First-principles data

Ba2Pt3CuSn4 (No. 115)
functional: GGA-PBEsol
mean density of states in a window of roughly ±0.2 eV centred on EF: 0.505 states/eV per atom

Mo8Cr (No. 139)
functional: HSE
mean density of states in a window of roughly ±0.2 eV centred on EF: 0.437 states/eV per atom

Pd5CdSb (P4/mmm), on the lattice of Pd5InSb
functional: GGA-PBEsol
mean density of states in a window of roughly ±0.2 eV centred on EF: 0.368 states/eV per atom

CoNi4Ag3 (Cmmm)
functional: r2SCAN+rVV10
mean density of states in a window of roughly ±0.2 eV centred on EF: 0.857 states/eV per atom
spin polarization near the Fermi level: -69.54 %
maximum spin magnetic moment on a single atom: 2.186 μ_B

V2Cu (No. 69)
functional: SG4
mean density of states in a window of roughly ±0.2 eV centred on EF: 0.816 states/eV per atom
average electron speed at the Fermi level: 3.307 10⁵ m/s
modulus of rigidity (Hill average): 57.76 GPa
E_Hill: 156.8 GPa
VRH Poisson's ratio: 0.357
polycrystalline longitudinal elastic wave velocity vl: 5.943 km s⁻¹

LaAuZn2Si (No. 44), -1.2% [100] uniaxial strain
functional: GGA-PBEsol
mean density of states in a window of roughly ±0.2 eV centred on EF: 0.353 states/eV per atom
strain energy Es: 0.789 meV atom⁻¹
uniaxial tensile stress (negative in compression): -1.082 GPa

LaCu6As2 (No. 123)
functional: GGA-PBEsol
mean density of states in a window of roughly ±0.2 eV centred on EF: 0.365 states/eV per atom

Sc3Cu (Pm-3m)
functional: r²SCAN
remark: doubtful: the average over energy may be far from the value at the Fermi level itself, and can even change the other way
mean density of states in a window of roughly ±0.2 eV centred on EF: 1.439 states/eV per atom

Sr2PtAl (No. 160), +1.2% equibiaxial strain in (0001)
functional: r²SCAN
mean density of states in a window of roughly ±0.2 eV centred on EF: 0.803 states/eV per atom
average electron speed at the Fermi level: 4.457 10⁵ m/s
strain energy Es: 2.492 meV atom⁻¹
average in-plane stress (σxx + σyy)/2 (tensile > 0): 0.842 GPa

BaRu2Ge2 (No. 70)
functional: BEEF-vdW
mean density of states in a window of roughly ±0.2 eV centred on EF: 0.306 states/eV per atom

Mn2Rh4NiPd (No. 65)
functional: SCAN+rVV10
mean density of states in a window of roughly ±0.2 eV centred on EF: 1.090 states/eV per atom
spin polarization near the Fermi level: 31.36 %
maximum spin magnetic moment on a single atom: 3.578 μ_B

HfZr2NiSi4 (No. 6), -2.25% equibiaxial strain in (010)
functional: r²SCAN
mean density of states in a window of roughly ±0.2 eV centred on EF: 0.456 states/eV per atom
strain energy Es: 9.718 meV atom⁻¹
average in-plane stress (σxx + σyy)/2 (tensile > 0): -4.393 GPa

Ba2WMoO6 (No. 225), at 10 GPa
functional: OFR2
mean density of states in a window of roughly ±0.2 eV centred on EF: 0.382 states/eV per atom

Ag7Ge (No. 225), +0.5% equibiaxial strain in (001)
functional: TPSS
mean density of states in a window of roughly ±0.2 eV centred on EF: 0.278 states/eV per atom

Ta4Nb5 (No. 164)
functional: HSE12s
mean density of states in a window of roughly ±0.2 eV centred on EF: 1.158 states/eV per atom

K3O4F (I4/mmm)
functional: v2-sregTM
mean density of states in a window of roughly ±0.2 eV centred on EF: 1.272 states/eV per atom

Sc2Cu6Ge (C2/m), +3% uniaxial strain along [100], other dimensions held
functional: GGA-PBEsol
mean density of states in a window of roughly ±0.2 eV centred on EF: 0.566 states/eV per atom
uniaxial tensile stress (negative in compression): 5.757 GPa

Cu8AgAu (No. 10)
functional: GGA-PBEsol
mean density of states in a window of roughly ±0.2 eV centred on EF: 0.286 states/eV per atom

ordered Cd0.5Zn0.5S (No. 123)
functional: GGA-PBEsol
mean density of states in a window of roughly ±0.2 eV centred on EF: 0.212 states/eV per atom
average electron speed at the Fermi level: 3.383 10⁵ m/s
modulus of rigidity (Hill average): 40.93 GPa
E_Hill: 106.7 GPa
stiffness matrix element C11: 145.3 GPa
stiffness matrix element C12: 63.31 GPa

Pt6In (No. 148)
functional: HSE
mean density of states in a window of roughly ±0.2 eV centred on EF: 0.543 states/eV per atom

Nb2CrRu (No. 225)
functional: WC
mean density of states in a window of roughly ±0.2 eV centred on EF: 0.504 states/eV per atom

Nb2Se3 (No. 11), [001]–[010] shear strain: +4.5%
functional: r²SCAN
mean density of states in a window of roughly ±0.2 eV centred on EF: 0.465 states/eV per atom
strain energy Es: 6.023 meV atom⁻¹
shearing stress: 2.063 GPa

MnCo2In3 (No. 123)
functional: DFT-LDA
mean density of states in a window of roughly ±0.2 eV centred on EF: 0.600 states/eV per atom
spin polarization near the Fermi level: -13.39 %
maximum spin magnetic moment on a single atom: 2.714 μ_B
E_MAE (easy axis > 0): 0.104 meV atom⁻¹
volumetric magnetocrystalline anisotropy Kmc (positive for easy axis, negative for easy plane): 1.143 MJ/m³
orbital magnetic moment μL of the most magnetic species: 0.034 μ_B

Cr3Ni (No. 223)
functional: DFT-LDA
mean density of states in a window of roughly ±0.2 eV centred on EF: 1.432 states/eV per atom